- second transition state in the aqueous cleavage of the Si-O bond of Si(OH)3-OAl(OH)2(H2O) (a cluster model of a silicate of Al) by water (helped by H3PO4), 3 further explicit waters, etchant at 1 mol/L, associative path; at this point: H transfer: ωB97M-V/SMD//B3LYP-D4 Si-O Wiberg bond order (bond to the leaving group) 0.56, intrinsic atomic orbital charge on the central Si 1.88 e, intrinsic atomic orbital charge on the leaving O -0.96 e
- Rh(111) (clean surface), Cl atom (in Cl3Si; bonded to Si) of reacted SiCl4 (split into Cl3Si (on Rh) and Cl (on Rh)), at a coverage of 1.01/nm²: r²SCAN on r²SCAN+rVV10 geometries (remark: other products may be lower) Bader charge of Cl (ground state) -0.73 e, Bader charge of Cl (with the core hole, counting its charge) -0.05 e, adsorbate's gain of Bader electrons with the core hole (which overstates the charge transfer) 0.78
- HfCl4 adsorbate on non-crystalline SiO2 with an areal density of 4.1 Si-CH3 groups per nm², adsorbed without dissociation, 0.69/nm²: RPBE-D3//r²SCAN+rVV10 (remark: not checked against measurements; one small patch, and a learned potential made the glass; at best metastable, as a reacted form is lower in r2SCAN+rVV10) adsorption energy (negative if bound) -0.64 eV
- ZnGaInO4 (P2/m), Ag-for-Ga substitution, Ga and Zn ordered in rows, charge +1, spin 1/2, about Cs symmetry, nucleus: In with 6 O at 2.13 to 2.23 Å, 4.86 Å from the atom with the most spin, mean of 2 alike: r²SCAN on HSE06 geometries (remark: the sign means little, as η is near 1) quadrupole coupling eQVzz/h of ¹¹⁵In 149 MHz